Task: estimate the r2SCAN+rVV10 result for pyrrole adsorbed on bare Mo(110) (coverage 0.89 × 10¹⁴ cm⁻², molecular state).
Answer: shortest bond from adsorbate C to surface Mo 2.20 Å, shortest bond from adsorbate N to surface Mo 2.21 Å, largest change in C-C bond length on adsorption 0.110 Å, largest change in C-N bond length on adsorption 0.100 Å and largest change in N-H bond length on adsorption 0.012 Å